SCAN predicts that YCuSe2 (C2/m, monoclinic) has a hole mass (harmonic mean over directions) of 0.482 m_e. TPSS predicts that AlB4N5 (I-4, tetragonal) (ε = +3% along [001], all other strain components zero) has a calculated smallest direct gap of 4.373 eV. r2SCAN gives PdCo2Pt5Ni2 (P2/m, monoclinic) (+2% uniaxial deformation along [100]) a magnetic moment of 0.80 μB per atom. rSCAN predicts that LiBSe2 (I-42d) (-1% uniaxial strain along [001]) has an onset of strong absorption (10 per μm) of 4.155 eV, a reflectance at 589 nm of 20.04 %, a refractive index at 589 nm of 2.621, an extinction coefficient at 589 nm of 0.000, a refractive index at 193 nm of 2.554 and an extinction coefficient at 193 nm of 2.504. HSE06 predicts that Ba4CaTe5 (R-3m, rhombohedral) has a calculated band gap of 2.23 eV. r2SCAN predicts that Sr2HgGe (P4/mmm, tetragonal) (P4/mmm ordered phase, 67% dissimilar pairs) has a calculated band gap of 0.00 eV. r2SCAN predicts that WRuNi2Ge2 (P4mm, tetragonal) has a density of states within about 0.2 eV of the Fermi level of 0.685 states/eV per atom, a spin polarisation near the Fermi level of -28.49 % and a largest spin moment on one atom of 0.900 μB. r2SCAN+D3(BJ) gives C10H7Sb3 (P-1, triclinic) a formation energy of 0.34 eV per atom. PBEsol+DMFT gives Mn6S3SeTe2 (Cm, monoclinic) (in the Zn6S3SeTe2 lattice) (remark: doubtful: the cells may differ in a second way, such as a distortion that only some of them made, so their differences needn't come from the stated change) a calculated band gap of 0.00 eV. r2SCAN+D3(BJ) gives CH6BF4N3 (R3m, rhombohedral) (remark: doubtful) a hole mass (harmonic mean over directions) of 3.794 m_e. PBEsol gives Ta3MnO8 (Cm, monoclinic) (remark: not the ground state) a magnetic moment of 0.41 μB per atom. PBEsol predicts that Sb6TeSe3 (Pm, monoclinic) ((100) biaxial strain, ε = +2.4%) has a volume of 29.0 Å³ per atom. SG4 predicts that Sc5Rh4Cu (P4/mmm, tetragonal) has a density of states within about 0.2 eV of the Fermi level of 0.429 states/eV per atom. r2SCAN+rVV10 predicts that SrBr2 (strontium bromide) (R-3m, rhombohedral) has an electron effective mass of 0.35 electron masses. LDA gives TiIr2Ni (I-4m2, tetragonal) (in the TiCo2Ni lattice) a calculated band gap of 0.00 eV. vdW-DF2 predicts that CdBiO2F (P2_1/m, monoclinic) has a volume of 18.6 Å³ per atom.